Calculated properties

[r2SCAN] ScGa2Zr3N6 (C2/m): near-Fermi-level density of states (DOS, window half-width ≈ 0.4 eV) = 0.253 states/eV per atom, maximum phonon frequency at Γ (simulation cell) = 596.4 cm^-1, energy of mixing ΔE_mix (reference states: ScZrN2 and GaZrN2, both in space group P4/mmm) = 19.27 meV atom⁻¹
[r2SCAN] ScCu2CrN (P4/mmm) (remark: doubtful): atomic volume = 13.1 Å^3/atom
[HSE06] RhMoZrHf (F-43m): lowest optical phonon frequency at Γ (imaginary shown as negative) = 153.5 cm^-1
[SevenNet-l3i5 (machine-learned potential)] HfCuGa (P-6m2): atomic volume = 16.4 Å^3/atom
[r2SCAN] SrCo2As2 (I4/mmm): net spin moment = 0.28 μ_B/atom
[r2SCAN] Fe2CaSi2N (I4/mmm) (remark: without LO-TO splitting): highest Γ-point phonon frequency = 967 cm^-1
[rMS-RPBEl] ordered Cs0.5K0.5Se0.5S0.5 (P3m1): m_h* (harmonic average over directions) = 3.665 m₀
[PBEsol] Ga3Ti4 (P6/mmm): B_0 = 131 GPa